{"compound": "amorphous-phase InGaZnO₄", "system": "O atom (of a hydroxyl; neighbours Ga at 1.95 Å (which has 4 O), In at 2.24 Å (6 O), In at 2.57 Å (5 O); H at 0.969 Å; 0.97 Å from the defect) at interstitial H (charge +1; as a hydroxyl; nearest metals Ga at 2.5 Å, In at 2.6 Å, In at 2.8 Å, Zn at 2.8 Å and Ga at 2.8 Å), 1 eV broadening, energies calibrated against the measured ZnO peak", "method": "r2SCAN with a full core hole", "remark": "such values missed their lab check; a learned potential made the glass", "leading-edge position of the O K-edge XAS at σ_abs = 0.25 Mb [eV]": 533.75, "O K-edge absorption centroid position in the 528–548 eV window [eV]": 539.36, "position of the 1st of 3 absorption peaks at the O K edge [eV]": 535.7, "photon energy of O K-edge absorption peak 2 of 3 [eV]": 539.1, "E_peak (O K-edge absorption, peak 3 of 3) [eV]": 544.5}